According to r²SCAN, tetragonal BrCl5Cs2Ni (I4mm) has a volume per atom of 30.2 Å3/atom.